Calculated properties

## short-circuited metal-insulator-metal stack (metal: Pt(111), insulator: wurtzite Al0.67Sc0.33N(0001)), 8 cation planes thick, ordered alloy with zigzag chains of the rarer cation, fcc Pt strained to fit the film, abrupt single-domain model, with 1/3 H added for each outermost cation at its top interface, polarized toward the top interface, at the interface that the polarization points toward
r2SCAN+rVV10 results
remark: not checked against measurements
areal density of contacts from the film's Sc to the electrode's Pt: 10.9 per nm²
shortest length of contacts from the film's Sc to the electrode's Pt: 2.85 Å
mean length of contacts from the film's Sc to the electrode's Pt: 2.98 Å